crystal  case  method  remark  shortest adsorbate–surface N–Al distance (N of the adsorbate, Al of the surface) [Å]  total Bader charge of the adsorbed molecule [e]
amorphous Al2O3 with 7.2 OH/nm²  pyridine adsorbed, A = 1.11 nm² per cell  r²SCAN+rVV10  includes a surface proton's move; one patch of a glass that a learned potential made; the slab has a lower form  2.04  0.01